[PBE] PdPt3Ge2Si2 in Pm, on the lattice of PdNi3Ge2Si2: DOS within ~0.2 eV of EF = 0.217 states/eV per atom
[SCAN] Ni2PdPtSi4 in Pm: DOS within ~0.2 eV of EF = 0.257 states/eV per atom
[WC] PdIrSi2 in Pmm2: DOS within ~0.2 eV of EF = 0.289 states/eV per atom, average band velocity magnitude at EF = 5.636 10⁵ m/s
[PBEsol] AuCu2Sn in Pmmn, +2.25% shear strain between [001] and [010]: DOS within ~0.2 eV of EF = 0.258 states/eV per atom, strain energy = 0.468 meV per atom, τ = 0.483 GPa